Computed values

Within HSE06, Cu interstitial near the amorphous SiO2/amorphous InGaZnO4 interface (amorphous InGaZnO4 layer, 0.2 Å away from interface 2, bonded to 4 oxygen atom(s) when the charge is +3 and 2 when it is +1) (remark: one site in one model; one charge is only metastable; the glass itself may hold the carrier; not converged with the cell's size) is found to have a transition level above valence band of amorphous InGaZnO4 (+3/+2) of -0.29 eV, a transition level below conduction band of amorphous InGaZnO4 (+3/+2) of 2.92 eV, a transition level above valence band of amorphous SiO2 (+3/+2) of 0.86 eV and a transition level below conduction band of amorphous SiO2 (+3/+2) of 6.61 eV.